Computed values

The initial uptake of RuO4 with no inhibitor on bare Ru(0001) versus β-Si3N4(0001) with 6.0 Cl and 6.0 NH per nm² (precursor at 10 Pa) was studied in transition-state theory on optB88-vdW//r²SCAN+rVV10 (no better than guessing on published processes) (remark: r2SCAN+rVV10 missed its lab check on sticking probabilities; first steps on ideal surfaces, not a film's selectivity; this approach missed its lab check on selectivity; uptake on Ru(0001) may be too high; uptake on chlorinated Si3N4 may be too low), where its log10 of the uptake rate on Ru(0001) over that on chlorinated Si3N4 (150 °C) equals 21.2 and its log10 of the uptake rate on Ru(0001) over that on chlorinated Si3N4 (250 °C) equals 18.0.